Calculated properties

Compound  Space group  System  Functional  Remark  Result
vitreous InGaZnO$_{4}$  -  reaction Zn-O + CH3OH → Zn-OCH3 + H-O of one molecule with one Zn-O bond, at one 1.97 Å bond picked for a low transition state, with the attacked Zn bonded to 4 O, and the leaving O to 2 Zn and 2 In at angles of 84°, 113° and 166° to the bond, in the product  r²SCAN+rVV10  a learned potential made the glass; other bonds change too  partial charge of the attacked zinc from Bader analysis 1.31 e; Bader charge on the leaving O atom -1.32 e; partial charge (Bader) on the molecule's O -1.23 e; Bader charge on the transferred H atom 0.65 e
a-In-Ga-O (cation ratio In:Ga = 1:2)  -  O atom (bonded to 1 In and 2 Ga; 2.78 Å from the defect) at interstitial H (charge +1; as a hydroxyl; nearest metals Ga at 2.4 Å, Ga at 2.5 Å, In at 2.5 Å, Ga at 2.6 Å and In at 2.8 Å)  r2SCAN meta-GGA  not checked against measurements; a learned potential made the glass; without the cell's charged background, about 0.2 eV higher per unit of positive charge; with the core hole its sign may differ  initial-state oxygen 1s core-electron binding energy minus its mean value in the film without defects 0.21 eV; initial-state contribution to the O 1s binding energy shift, referenced to the same atom with no defect present 0.12 eV
Si–O bond cleavage in SiF$_{3}$-OSiH$_{3}$ (a cluster model of SiO$_{2}$) by HF in aqueous solution  -  1 explicit waters beyond the reactants, c(etchant) = 1 mol/L, associative  ωB97M-V/C-PCM//B3LYP-D4  this method missed its lab check; a structure keeps a stray imaginary mode  relative Gibbs energy of the adduct INT2 (25 °C, separated reactants as zero) 27.0 kJ/mol
β-gallium sesquioxide  -  defect pair of S at the O position and an O vacancy, O sites: CN = 3 to Ga, d$_{avg}$ = 1.91 Å, and CN = 3 to Ga, d$_{avg}$ = 1.91 Å, M = 1 μB (q = +1), 0 μB (q = 0), metastable at q = 0  HISS  one charge is never the lowest (negative U); one vibration describes it poorly; such barriers missed their lab check, and real ones can be far lower  classical thermal barrier for electron capture from the 1D configuration-coordinate model, starting charge state +1 0.03 eV; Marcus electron-capture barrier, q = +1 0.00 eV
α-quartz SiO2(0001) with 9.7 F per nm², after adsorbing 0.7 HF per nm²  -  reaction HF(g) → HF(surface, split or whole), 1.44 nm² cell  r²SCAN+rVV10  not checked against measurements; a rebuilt layer, which a real surface needn't reach  integral reaction energy at this coverage, averaged from zero coverage -0.51 eV
2H-moly disulfide  #194  defect pair of F at the S position and N at the S position, 2H polytype, at the measured lattice, charge -1, Cs symmetry, local vibrational mode: the 2nd highest of 5  DFT (PBEsol)  -  ω$_{harm}$ 597 cm-1
Ge–Si bond cleavage in Ge(SiH$_{3}$)(OH)$_{2}$-SiH$_{3}$ (a cluster model of SiGe) by HF in aqueous solution  -  4 additional explicit water molecules, 1 M etchant, direct pathway without adduct formation  LC-ωPBE-D3(BJ)/SMD//B3LYP-D4  this method missed its lab check  free energy of the pre-reaction complex with respect to the isolated reactants at 25 °C 20.4 kJ/mol; ΔG(TS1) vs. separated reactants (Ge-F forms, Ge-Si breaks, 25 °C) 162.8 kJ/mol; ΔG(separated reactants → intermediate) at 25 °C, with the bond cleaved and a new substituent on the central atom 158.8 kJ/mol; Gibbs free energy of TS2 (2 H transfers) relative to the separated reactants at 25 °C 156.9 kJ/mol; ΔG of the product complex vs. separated reactants (25 °C) -9.7 kJ/mol
cluster of 6 Ni atoms on a MoTe$_{2}$ monolayer  -  unreacted on the surface  HSE06+D3(BJ)//r²SCAN+rVV10  the same calculation in r2SCAN+rVV10 missed its lab check; an atom lies within the surface; rests on an intact structure that is metastable against reacting with the surface; the flat form isn't level  heaped or upright minus flat-lying energy difference -0.33 eV
In diffusion along the Σ11 [1-10] symmetric tilt boundary with a (113) boundary plane in fcc Rh  -  -  r2SCAN meta-GGA  this method missed its lab check  E$_{seg}$ relative to the most stable bulk Rh site (negative = bound) -0.35 eV
NbP  I41md  free-standing 0.66 nm thick (112) film, 6 atomic layers, unlike faces with the top one Nb-terminated, with 3.4 Cl atoms/nm² adsorbed in an ordered layer on the top face  RPBE on rescaled r²SCAN geometries  functionals differ widely on its moments  density of states at the Fermi energy per conductor atom 0.823 states/(eV atom)
F in a subsurface interstitial site below the mixed Ru–Si terminated (110) face of RuSi in the CsCl structure  -  1.4 F nm⁻², minimum-energy site for 2.15 Å ≤ depth ≤ 4.3 Å  rev-vdW-DF2  -  maximum displacement of the host atoms 1.10 Å; deformation energy E$_{def}$ of the host lattice 2.87 eV
gaseous SbH2Me  -  name: dihydrido(methyl)antimony  binary-encounter-Bethe (BEB) theory on G0W0 levels//ωB97X-D3(BJ)  this method missed its lab check  peak electron-impact total ionization cross section (TICS) 9.13 Å²
gaseous GeHMe3  -  name: trimethylgermane  G0W0@ωB97X-D3(BJ)//ωB97X-D3(BJ)  -  binding energy of the occupied level numbered 1 from the HOMO, degenerate sets counted once 10.7 eV; binding energy of the occupied level numbered 2 from the HOMO, degenerate sets counted once 11.2 eV; binding energy of the occupied level numbered 3 from the HOMO, degenerate sets counted once 13.9 eV; binding energy of the occupied level numbered 4 from the HOMO, degenerate sets counted once 14.4 eV; binding energy of the occupied level numbered 5 from the HOMO, degenerate sets counted once 16.7 eV
amorphous InGaZnO_x (In/Ga/Zn molar ratio 1/4/1)  -  Ga atom (bonded to 4 O at 1.80 to 1.85 Å), no defects, quench #3  LAK on r²SCAN geometries  such values missed their lab check; a learned potential made the glass  ⁷¹Ga QCC (C_Q) -9.9 MHz
HfO2  Pca21  Al on Hf's site next to Ti on Hf's site, charge 0, spin 1/2, about C1 symmetry, nucleus: Hf with 7 O at 2.02 to 2.26 Å, 2.23 Å from the atom with the most spin  HSE06 hybrid DFT  a lower, rearranged state exists; the electron may be partly the host's own; the isotropic part lacks core polarization  ¹⁷⁷Hf isotropic hyperfine parameter a$_{iso}$ -10.8 MHz; ¹⁷⁷Hf dipolar HFC A$_{dip}$ (A∥ = A$_{iso}$ + 2A_dip) -0.33 MHz
amorphous In-Zn oxide (In:Zn = 1:2)  -  O atom (bonded to 1 In and 3 Zn; 2.79 Å from the defect) at an O vacancy with one H 2.9 Å away (charge -1; as H on metal; the missing O was bonded to 4 Zn; the metals nearest to the vacant site are Zn at 1.5 Å, Zn at 1.6 Å, Zn at 1.8 Å, Zn at 2.3 Å and Zn at 3.2 Å)  HSE06 on r²SCAN geometries  such values missed their lab check; a learned potential made the glass; it may ionize in a larger cell; metals trap two of the electrons, and in HSE06 such forms are almost never as stable as charge +1  ¹⁷O NMR quadrupolar coupling parameter C_Q 1.66 MHz